DFT results

- hydroxylated α-cristobalite SiO2(101) (single silanols, 4.9 OH/nm²), band of the O-H stretch of hydrogen-bonded OH bonded to Al and Si (one mode per cell) at the reacting site after the step O-SiMe3* + AlCl3 → O-AlCl2* + SiMe3Cl (earlier: SiMe3(NMe2) binds at O-H and loses NMe2 as HNMe2), cell area 1.6 nm²: DFT (PBEsol) (remark: not checked against measurements; the product may have lower forms; rough, from few k-points) in-plane infrared intensity Ix + Iy per cell 1700 km/mol